DFT results

La2BeO4 [Pnma] was studied in HSE, where its net magnetic moment μ equals 0.00 μB per atom. Within r²SCAN, alpha-SnO [P4/nmm] is found to have a net magnetic moment μ of 0.00 μB per atom. Within r²SCAN, ScMnCo [Imma] is found to have a net magnetic moment μ of 1.22 μB per atom. Within r²SCAN, Sc6Ni13Pt3Si7 [R3m] (remark: the magnetic order is undecided) is found to have a net magnetic moment μ of 0.03 μB per atom. Within vdW-DF3-opt2, WSeS [R3m] is found to have a net magnetic moment μ of 0.00 μB per atom. Lu2Tc3In [P63/mmc] was studied in r²SCAN, where its net magnetic moment μ equals 0.00 μB per atom. Within r²SCAN, LiLa5Si4ON10 [P1] is found to have a net magnetic moment μ of 0.00 μB per atom. Within r²SCAN, Hf4Nb6InSn4C8 [P2/m] is found to have a net magnetic moment μ of 0.00 μB per atom. Hf2Ta4C5 [C2] was studied in r²SCAN, where its net magnetic moment μ equals 0.00 μB per atom. AlP [I-43d] was studied in r²SCAN, where its net magnetic moment μ equals 0.00 μB per atom. ThTaN3 [R3c] was studied in r²SCAN, where its net magnetic moment μ equals 0.00 μB per atom. NaNbO3 [P-1] was studied in r²SCAN, where its net magnetic moment μ equals 0.00 μB per atom. BaB38N38 [P-1] was studied in r2SCAN+rVV10, where its net magnetic moment μ equals 0.00 μB per atom. SrLaTe2 [P4/mmm] was studied in r2SCAN+rVV10, where its net magnetic moment μ equals 0.00 μB per atom. Within r2SCAN+U, Mg24Zn4CrV3O32 [P4/mmm] (remark: the magnetic order is undecided) is found to have a net magnetic moment μ of 0.02 μB per atom. Within r²SCAN, Ag2BeSiTe4 [I-4] is found to have a net magnetic moment μ of 0.00 μB per atom. Tl15Sr16AuBr32Cl16 [P2] was studied in r²SCAN, where its net magnetic moment μ equals 0.00 μB per atom. Within r²SCAN, YFe2B2 [I4/mmm] (remark: the magnetic order is undecided) is found to have a net magnetic moment μ of 0.60 μB per atom. TiWO2(PO4)2 [P21] was studied in r2SCANh, where its net magnetic moment μ equals 0.00 μB per atom. Within r²SCAN, VNi12CuZn2 [P4/mmm] (remark: the magnetic order is undecided) is found to have a net magnetic moment μ of 0.28 μB per atom. Cs3BiO3 [I-43m] was studied in HSE, where its net magnetic moment μ equals 0.00 μB per atom. Within r²SCAN, VRh2Al4 [I4/mmm] is found to have a net magnetic moment μ of 0.00 μB per atom. Within r²SCAN, Li5AlSiSe2 [P-3m1] is found to have a net magnetic moment μ of 0.00 μB per atom. Ru11HIO47 [P1] was studied in optB86b-vdW, where its net magnetic moment μ equals 0.00 μB per atom. CaMnSiH [P4/nmm] was studied in r²SCAN (remark: the magnetic order is undecided), where its net magnetic moment μ equals 0.00 μB per atom. Ti15Mo5N19 [P4/m] was studied in r²SCAN, where its net magnetic moment μ equals 0.00 μB per atom. Within r2SCAN+rVV10, LiAlSiTe4 [I-4] is found to have a net magnetic moment μ of 0.00 μB per atom. NbFeAl [Imma] was studied in r²SCAN, where its net magnetic moment μ equals 0.00 μB per atom. KMn2Fe8GaAs4 [P2/m] was studied in r²SCAN, where its net magnetic moment μ equals 1.78 μB per atom. Cs2PbTe2 [P-1] was studied in r²SCAN, where its net magnetic moment μ equals 0.00 μB per atom. Mn8Si [Fmm2] was studied in r²SCAN, where its net magnetic moment μ equals 0.59 μB per atom. Within r²SCAN, V2Re [P42/mnm] (remark: the magnetic order is undecided) is found to have a net magnetic moment μ of 0.03 μB per atom.